Simulation summary

r2SCAN+rVV10 run on in-layer W_int in 2H-WSe2 (free-standing monolayer, εxx = εyy = +2%) (remark: the same atoms are lower as another defect; not checked against measurements) finished: binding energy of the free neutral atom to the sheet (positive if bound) = 3.96 eV
r2SCAN+rVV10 run on interstitial Cr inside the layer in free-standing monolayer 2H-MoTe2 (remark: not checked against measurements) finished: binding energy of the free neutral atom to the sheet (positive if bound) = 2.17 eV
rev-vdW-DF2 run on S adatom on free-standing monolayer 2H-WS2 (remark: not checked against measurements) finished: binding energy of the free neutral atom to the sheet (positive if bound) = 1.96 eV
rev-vdW-DF2 run on Se adatom on free-standing monolayer 2H-MoS2 (remark: not checked against measurements) finished: binding energy of the free neutral atom to the sheet (positive if bound) = 1.63 eV